Calculated properties

Q: What does optB88-vdW give for BaSrTiSe4 in P21/m?
A: The effective mass of electrons is 1.39 m₀.

Task: estimate the DFT (PBEsol) result for LiAg3ZrSe4 in P-43m.
Answer: effective mass of electrons 0.25 m₀

Q: What does WC give for TiSiC2 in R3m (remark: doubtful)?
A: The effective mass of electrons is 0.80 m₀.

Q: What does DFT (r2SCAN) give for RbBeBr2Cl in Cmc21?
A: The effective mass of electrons is 0.40 m₀.

Task: estimate the BLYP result for NaYBi2O6 in R3.
Answer: effective mass of electrons 0.63 m₀

Q: What does TASK give for Pb7Se5Te2 in R-3m?
A: The effective mass of electrons is 0.25 m₀.

Q: What does HSE06+D3(BJ) give for BiIn2LaTe6 in Cm?
A: The effective mass of electrons is 0.23 m₀.

Task: estimate the mBJ result for TlInTeS4 in I-4.
Answer: effective mass of electrons 0.62 m₀